DFT results

Crystal & System & Functional & Remark & Result \\
\hline
the reaction CHCHCO* → CCHCO* + H* on Ni(111) & - & rev-vdW-DF2 & this method missed its lab check & energy barrier for the surface reaction from the adsorbed initial state 0.67 eV \\
loss of one F atom from adsorbed SiH3F to the surface, forming SiH3* and F*, on Si-terminated TaSi2(10-12) & - & r2SCAN+rVV10//rev-vdW-DF2 & the same calculation in rev-vdW-DF2 missed its lab check & energy barrier for the surface reaction from the adsorbed initial state 0.55 eV; energy of the activated complex relative to the reactant in the gas phase -0.56 eV \\
reaction Ru(tmm)(CO)3* → Ru(tmm)(CO)2* + CO* on Ru(0001) precovered with 3.1 tmm per nm² & 1.59 nm² cell, tmm: trimethylenemethane & r2SCAN+rVV10//rev-vdW-DF2 & the same calculation in rev-vdW-DF2 missed its lab check on clean surfaces' barriers; getting through the layer probably has a higher barrier & energy barrier for the surface reaction from the adsorbed initial state 0.53 eV; energy of the activated complex relative to the reactant in the gas phase -0.04 eV \\
the reaction CH3OH* → CH3* + OH* on Rh(211) & - & RPBE//rev-vdW-DF2 & a lower path, on which other bonds change too, may exist & energy barrier for the surface reaction from the adsorbed initial state 1.60 eV; energy of the activated complex relative to the reactant in the gas phase 1.39 eV \\